Calculated properties

Task: estimate the DD-RSH-CAM result for O on P's site in AsP5 in Cm (site 2a at 0.26 0 0.14) (remark: further charges may be stable).
Answer: (0/-) thermodynamic transition level above the valence band edge 0.10 eV and (0/-) thermodynamic transition level below the conduction band edge 0.62 eV